DFT results

Within harmonic transition-state theory on rev-vdW-DF2, conversion of the ring species cyclo[C(CHCH₂)CHCHCHCH]* to cyclo[C(CHCH)CHCHCHCH]* with release of H* onto Ru(0001) (remark: this method missed its lab check on barriers) is found to have a base-10 logarithm of the forward reaction rate constant in s⁻¹ at 200 °C of 9.7, a base-10 logarithm of the forward reaction rate constant in s⁻¹ at 300 °C of 10.3, a base-10 logarithm of the forward reaction rate constant in s⁻¹ at 400 °C of 10.7 and a common logarithm of the rate constant of the back reaction in s⁻¹ per site, at 300 °C and unit coverages of 7.7.
Within harmonic transition-state theory on rev-vdW-DF2, the reaction Mo(EtCp)2* + O* → Mo(EtCp)* + cyclo[C(CH2CH3)(O)CHCHCHCH]* on Mo(110) (remark: this method missed its lab check on barriers; the saddle is only one stage's, and another may be higher; a lower path, on which other bonds change too, may exist; DFT didn't follow the whole path) is found to have a 200 °C forward rate constant per site at unit coverages, log10(k/s⁻¹) of -19.6, a 300 °C forward rate constant per site at unit coverages, log10(k/s⁻¹) of -14.0, a 400 °C forward rate constant per site at unit coverages, log10(k/s⁻¹) of -10.1 and a common logarithm of the rate constant of the back reaction in s⁻¹ per site, at 300 °C and unit coverages of 0.4.
Within harmonic transition-state theory on optB88-vdW//rev-vdW-DF2, the reaction cyclo[C(CH2CH3)CH2CH2CHCH]* → EtCpH* + H* on Ni/Si-terminated NiSi(111) (EtCpH: 1-ethylcyclopentadiene) (remark: the same calculation in rev-vdW-DF2 missed its lab check on barriers) is found to have a base-10 logarithm of the forward reaction rate constant in s⁻¹ at 200 °C of -0.2, a base-10 logarithm of the forward reaction rate constant in s⁻¹ at 300 °C of 2.1, a base-10 logarithm of the forward reaction rate constant in s⁻¹ at 400 °C of 3.7 and a common logarithm of the rate constant of the back reaction in s⁻¹ per site, at 300 °C and unit coverages of 3.4.
dissociation of adsorbed Ti(CH₃) into Ti(CH₂)* and H* on Si-terminated C54 TiSi₂(111) was studied in harmonic transition-state theory on rev-vdW-DF2 (remark: this method missed its lab check on barriers; the barrier may be too low, as DFT didn't follow the whole path), where its base-10 logarithm of the forward reaction rate constant in s⁻¹ at 200 °C equals -0.4, its base-10 logarithm of the forward reaction rate constant in s⁻¹ at 300 °C equals 1.6, its base-10 logarithm of the forward reaction rate constant in s⁻¹ at 400 °C equals 3.0 and its common logarithm of the rate constant of the back reaction in s⁻¹ per site, at 300 °C and unit coverages equals 4.6.
Within harmonic transition-state theory on optB88-vdW//rev-vdW-DF2, the elementary step SiHOCH(CH₂N(CH₃)₂)(CH₃)* → SiOCH(CH₂N(CH₃)₂)(CH₃)* + H* on the (111) surface of copper (remark: the same calculation in rev-vdW-DF2 missed its lab check on barriers; a lower path, on which other bonds change too, may exist) is found to have a base-10 logarithm of the forward reaction rate constant in s⁻¹ at 200 °C of 6.9, a base-10 logarithm of the forward reaction rate constant in s⁻¹ at 300 °C of 8.0, a base-10 logarithm of the forward reaction rate constant in s⁻¹ at 400 °C of 8.8 and a common logarithm of the rate constant of the back reaction in s⁻¹ per site, at 300 °C and unit coverages of 10.1.
Within harmonic transition-state theory on RPBE//rev-vdW-DF2, CH₂C(O)CHC(CH₂)O* → CH₂C(O)CHC(CH)O* + H* on Rh(111) already carrying 6.0 × 10¹⁴ CO/cm² (simulation cell of 1.01 nm² in the surface plane) is found to have a base-10 logarithm of the forward reaction rate constant in s⁻¹ at 200 °C of 1.7, a base-10 logarithm of the forward reaction rate constant in s⁻¹ at 300 °C of 3.7, a base-10 logarithm of the forward reaction rate constant in s⁻¹ at 400 °C of 5.1 and a common logarithm of the rate constant of the back reaction in s⁻¹ per site, at 300 °C and unit coverages of 3.7.
Within harmonic transition-state theory on RPBE//rev-vdW-DF2, the reaction C2H2* → 2 CH* on Si-terminated tetragonal MoSi2(112) precovered with 7.3 Si per nm² (simulation cell of 1.24 nm² in the surface plane) (remark: the surface itself rearranges; the layer rearranges into a lower form than its reference; the barrier may be too high, as the path starts above the reactants' lowest state; counts from the reactant's rearranged layer; the top may be too high, as its layer is in a higher form than the reactant's; the search may have missed a lower arrangement of the layer) is found to have a base-10 logarithm of the forward reaction rate constant in s⁻¹ at 200 °C of -7.9, a base-10 logarithm of the forward reaction rate constant in s⁻¹ at 300 °C of -4.2 and a base-10 logarithm of the forward reaction rate constant in s⁻¹ at 400 °C of -1.7.
the elementary step *Ti(CH₃CH(CH₃)O)4 → *Ti(CH₃CH(CH₃)O)3 + *CH₃CH(CH₃)O over the Al-terminated Al₃Ti (110) facet was studied in harmonic transition-state theory on RPBE//rev-vdW-DF2, where its base-10 logarithm of the forward reaction rate constant in s⁻¹ at 200 °C equals 7.4, its base-10 logarithm of the forward reaction rate constant in s⁻¹ at 300 °C equals 8.5, its base-10 logarithm of the forward reaction rate constant in s⁻¹ at 400 °C equals 9.3, its common logarithm of the rate constant of the back reaction in s⁻¹ per site, at 300 °C and unit coverages equals 1.0 and its log10 of the reactive sticking probability at 300 °C equals -12.6.
Within harmonic transition-state theory on optB88-vdW//rev-vdW-DF2, the reaction 2 NH2* → NH3* + NH* on N-terminated ε-TaN(10-11) (remark: the same calculation in rev-vdW-DF2 missed its lab check on barriers) is found to have a 200 °C forward rate constant per site at unit coverages, log10(k/s⁻¹) of -0.4, a 300 °C forward rate constant per site at unit coverages, log10(k/s⁻¹) of 1.9, a 400 °C forward rate constant per site at unit coverages, log10(k/s⁻¹) of 3.5 and a common logarithm of the rate constant of the back reaction in s⁻¹ per site, at 300 °C and unit coverages of 6.0.
Within harmonic transition-state theory on optB88-vdW//rev-vdW-DF2, the reaction Mo(N(CH3)2)3N* + H* → Mo(N(CH3)2)2N* + HN(CH3)2* on Mo/N-terminated β-Mo2N(001) (remark: the same calculation in rev-vdW-DF2 missed its lab check on barriers) is found to have a 200 °C forward rate constant per site at unit coverages, log10(k/s⁻¹) of -3.4, a 300 °C forward rate constant per site at unit coverages, log10(k/s⁻¹) of -0.5, a 400 °C forward rate constant per site at unit coverages, log10(k/s⁻¹) of 1.5 and a common logarithm of the rate constant of the back reaction in s⁻¹ per site, at 300 °C and unit coverages of 0.1.
Within harmonic transition-state theory on rev-vdW-DF2, the reaction Al(C2H5)(dmap)* → Al(C2H5)* + dmap* on Al/Ni-terminated NiAl(110) (dmap: 1-dimethylamino-2-propoxide) (remark: this method missed its lab check on barriers; DFT didn't follow the whole path) is found to have a base-10 logarithm of the forward reaction rate constant in s⁻¹ at 200 °C of 1.5, a base-10 logarithm of the forward reaction rate constant in s⁻¹ at 300 °C of 3.5, a base-10 logarithm of the forward reaction rate constant in s⁻¹ at 400 °C of 4.9 and a common logarithm of the rate constant of the back reaction in s⁻¹ per site, at 300 °C and unit coverages of 9.5.
Within harmonic transition-state theory on optB88-vdW//rev-vdW-DF2, the reaction AlF* + H* → Al* + HF* on W(110) (remark: the same calculation in rev-vdW-DF2 missed its lab check on barriers) is found to have a 200 °C forward rate constant per site at unit coverages, log10(k/s⁻¹) of -13.8, a 300 °C forward rate constant per site at unit coverages, log10(k/s⁻¹) of -8.9, a 400 °C forward rate constant per site at unit coverages, log10(k/s⁻¹) of -5.5 and a common logarithm of the rate constant of the back reaction in s⁻¹ per site, at 300 °C and unit coverages of 12.2.